{"formula": "(110) tetragonal Zr2CrZn surface", "sg": "P4/mmm, No. 123", "case": "9.2 Å film", "xc": "r²SCAN+SOC", "magnetic moment per atom [μB per atom]": 0.4}
{"formula": "(100) tetragonal ScFeC2 surface", "sg": "P4/nmm, No. 129", "case": "8.3 Å film", "xc": "HSE06", "magnetic moment per atom [μB per atom]": 0.6}